Calculated properties

clean Mo(110), surface Mo atom (bonded to 10 Mo, and to Mo and Cl of the adsorbate; 0.1 Å above the adsorbate-free surface's top heavy atom; one of 2 alike) beside reacted MoOCl4 (split into ClMoO (on Mo) and 3 × Cl (on Mo)), coverage = 0.89/nm2; r²SCAN on r²SCAN+rVV10 geometries (remark: other products may be lower); net Bader charge of the molybdenum atom in the ground state: 0.20 e; final-state Bader charge of Mo, including the core-hole charge: -0.26 e